Computed values

PBEsol gives V3Hf2Ta3C8 (P2/m) a DOS near E_F (about ±0.4 eV) of 0.394 states/eV per atom.
r2SCAN gives Ca2CoNi3 (C2/m) (+1.2% uniaxial strain parallel to [010]) a DOS near E_F (about ±0.4 eV) of 0.729 states/eV per atom, a maximum local spin moment of 1.793 Bohr magnetons, a strain energy of 0.734 meV per atom and a uniaxial stress σ (positive in tension) of 1.235 GPa.
PBEsol gives Ag12Sn3Au (Fmm2) (remark: doubtful: the average over energy may be far from the value at the Fermi level itself, and can even change the other way) a DOS near E_F (about ±0.4 eV) of 0.291 states/eV per atom.
r²SCAN+D3(BJ) gives In3Al3P5Sb (P3m1) a DOS near E_F (about ±0.4 eV) of 0.067 states/eV per atom.
PBEsol gives UAuSb2 (P4/nmm) (biaxial ε_∥ = +2%, (001) plane) a DOS near E_F (about ±0.4 eV) of 1.702 states/eV per atom, a strain energy of 8.523 meV per atom and a half-trace of the in-plane stress tensor (compression negative) of 2.765 GPa.
PBEsol gives Ni4AgPdSn8 (C2/m) (biaxial ε_∥ = -2%, (001) plane) a DOS near E_F (about ±0.4 eV) of 0.350 states/eV per atom, a strain energy of 8.623 meV per atom and a half-trace of the in-plane stress tensor (compression negative) of -3.527 GPa.
r2SCAN gives ordered In0.75Al0.25B2 (P6/mmm) a DOS near E_F (about ±0.4 eV) of 0.262 states/eV per atom.
mBEEF gives GdAg2In (Fm-3m) a DOS near E_F (about ±0.4 eV) of 0.375 states/eV per atom, a spin polarization near the Fermi level of -23.01 % and a maximum local spin moment of 6.951 Bohr magnetons.
PBEsol gives Ta12RhAuSb2 (Pmm2) a DOS near E_F (about ±0.4 eV) of 0.824 states/eV per atom.
LDA gives V3Cr4 (R-3) (at 2.5 GPa) a DOS near E_F (about ±0.4 eV) of 0.856 states/eV per atom.
MS1 gives PdCN2 (P63/mmc) (remark: doubtful: a missing or small moment may come from starting with too little spin, or none) a DOS near E_F (about ±0.4 eV) of 0.313 states/eV per atom.
WC predicts that Bi5SnS5 (C2/m) has a DOS near E_F (about ±0.4 eV) of 0.404 states/eV per atom.
r2SCAN gives ordered TaMo0.5W0.5PtAl5 (Fmm2) (under an applied pressure of 5 GPa) a DOS near E_F (about ±0.4 eV) of 0.382 states/eV per atom.
HISS predicts that La4AsSe7 (P-4m2) has a DOS near E_F (about ±0.4 eV) of 0.130 states/eV per atom.
PBEsol predicts that CrGeAl2 (I4/mmm) has a DOS near E_F (about ±0.4 eV) of 0.572 states/eV per atom and a maximum local spin moment of 2.051 Bohr magnetons.
MS-PBEl gives CrMoSi2C4 (P3m1) a DOS near E_F (about ±0.4 eV) of 0.226 states/eV per atom, a spin polarization near the Fermi level of 5.93 % and a maximum local spin moment of 2.105 Bohr magnetons.
PBEsol predicts that Cr3W6Mo2 (C2/m) has a DOS near E_F (about ±0.4 eV) of 0.721 states/eV per atom, a Hill-averaged shear modulus G_H of 135.4 GPa, a VRH Young's modulus of 352.5 GPa, a Poisson's ratio (Hill) of 0.302, a longitudinal acoustic velocity (polycrystalline average) of 5.627 km s⁻¹ and a shear sound speed (polycrystalline) of 2.998 km s⁻¹.
r2SCAN gives MgCd2Sc6Ga3 (C2/m) a DOS near E_F (about ±0.4 eV) of 0.651 states/eV per atom, a Hill-averaged shear modulus G_H of 41.16 GPa, a VRH Young's modulus of 104.6 GPa, a Poisson's ratio (Hill) of 0.270, a longitudinal acoustic velocity (polycrystalline average) of 5.127 km s⁻¹ and a shear sound speed (polycrystalline) of 2.877 km s⁻¹.
r2SCAN predicts that Ru7Ge4 (Imm2) has a DOS near E_F (about ±0.4 eV) of 0.772 states/eV per atom.
AM05 predicts that Ni2Cu4SnSb7 (Pm) has a DOS near E_F (about ±0.4 eV) of 0.427 states/eV per atom.
TM predicts that Ag12In3Sn (P4/mmm) has a DOS near E_F (about ±0.4 eV) of 0.297 states/eV per atom.
HSEsol gives NbMoWPt2Si6 (P1) (P1-ordered, unlike-pair fraction 0%) (remark: doubtful: the average over energy may be far from the value at the Fermi level itself, and can even change the other way) a DOS near E_F (about ±0.4 eV) of 0.359 states/eV per atom.
r²SCAN+D3(BJ) gives HfSbTe4 (C2/m) (C2/m order with 67% unlike pairs) a DOS near E_F (about ±0.4 eV) of 0.420 states/eV per atom.
AM05 gives ZrMoSn2S8 (C2/m) (uniaxial ε_[100] = +2.4%, ε_⊥ = 0) a DOS near E_F (about ±0.4 eV) of 0.476 states/eV per atom.